First-principles data

Ta12O11 (No. 123)
functional: DFT-r2SCAN
net magnetic moment: 0.00 μB/atom

CuCrF8 (No. 2)
functional: r²SCAN+U+rVV10
volume: 12.6 Å³/atom

Sr5As2S2 (No. 12)
functional: DFT-r2SCAN
density: 3.52 g/cm³
energy above competing phases: 85 meV/atom
cohesive energy: 4.05 eV/atom

SrN2 (I4/mmm)
functional: DFT-r2SCAN
formation energy: -0.65 eV/atom

CaFe4C3 (No. 123)
functional: DFT-r2SCAN
shear modulus: 56 GPa
Young's modulus: 146 GPa

PrZn3MnN4 (No. 12)
functional: DFT-r2SCAN
formation energy: -0.47 eV/atom

Fe3MoO6 (No. 206)
functional: r²SCAN+U
volume: 11.3 Å³/atom

MgSb2S4 (No. 36)
functional: DFT-HSE06
calculated band gap: 2.17 eV

Y2MnNi (No. 109)
functional: DFT-r2SCAN
largest atomic moment: 3.54 μB
magnetisation: 0.00 T
size of the spin polarisation at Fermi level: 0.00 %
lead of parallel spins over the best other order: -73 meV per magnetic atom

Zn4As2Se (No. 156)
functional: r²SCAN+rVV10
net magnetic moment: 0.00 μB/atom

cristobalite-type BAsO4 (I-4)
functional: diffusion Monte Carlo on cohesion (with LDA's fixed nodes)
cohesive energy by diffusion Monte Carlo: 5.30 eV per atom

YCu5S4 (No. 62)
functional: r²SCAN+rVV10
net magnetic moment: 0.00 μB/atom

MgZrN2 (I41/amd)
functional: DFT-r2SCAN
formation energy: -1.61 eV/atom

Ra5Pb2Te4 (R-3m)
functional: optB86b-vdW
volume: 44.5 Å³/atom

Na2Mg3Pb2 (No. 51)
functional: DFT-r2SCAN
density: 4.43 g/cm³
energy above competing phases: 88 meV/atom
cohesive energy: 1.98 eV/atom
states at Fermi level: 0.12 per eV per atom

Cr3ZnB (No. 139)
functional: DFT-r2SCAN
formation energy: 0.18 eV/atom

Cu3GeSi2O9 (No. 2)
functional: r²SCAN+U
bulk modulus: 82 GPa

BaCoF4 (Cmc21)
functional: derived from the RPA on the spins' coupling (on r²SCAN+U's orbitals)
lead of the best antiparallel order over parallel spins by the RPA: 16 meV per magnetic atom

Cu4MgO3 (Pmm2)
functional: DFT-r2SCAN
volume: 10.7 Å³/atom

TiRu3O6 (P6/mmm)
functional: r²SCAN+U
volume: 13.3 Å³/atom

RbK2LiGe2Si2 (Pmmn)
functional: DFT-r2SCAN
volume: 30.3 Å³/atom

La4CuMn3P3O4Te (No. 129), transition: Néel
functional: r²SCAN fit to orders
mean-field Néel temperature by the fit to orders: 1578 K
Curie-Weiss temperature by the fit to orders: -2613 K

LaCoB4 (Pbam), (121) surface
functional: DFT-r2SCAN
work function: 3.30 eV

La2TiO5 (No. 14)
functional: DFT-r2SCAN
net magnetic moment: 0.00 μB/atom

HgNbSe3 (No. 5)
functional: r²SCAN+rVV10
largest atomic moment: 0.51 μB
magnetisation: 0.00 T
lead of parallel spins over the best other order: -11 meV per magnetic atom

HfNbFe3Ru (No. 160)
functional: DFT-PBEsol
density: 10.92 g/cm³
energy above competing phases: 104 meV/atom
states at Fermi level: 1.01 per eV per atom

MoO (P-3m1), no spin
functional: DFT-r2SCAN
volume: 12.9 Å³/atom

MgTe (P63/mmc)
functional: r²SCAN+rVV10
shear modulus: 30 GPa
Young's modulus: 75 GPa

K3PtI (No. 187)
functional: r²SCAN+rVV10
shear modulus: 5 GPa
Young's modulus: 13 GPa

rubidium tetraborate (Rb2B4O7) (No. 2)
functional: DFT-HSE06
calculated least direct gap: 6.41 eV

CuGa2PS2 (I-4m2), light: 638, lifetime: 1, gap: HSE06, bands: semilocal
functional: HSE06, with r²SCAN's spin-orbit correction
calculated band gap in the cell: 1.61 eV

CoNiPd2 (No. 10)
functional: DFT-r2SCAN
density: 10.60 g/cm³
energy above competing phases: 43 meV/atom
cohesive energy: 4.38 eV/atom
states at Fermi level: 0.85 per eV per atom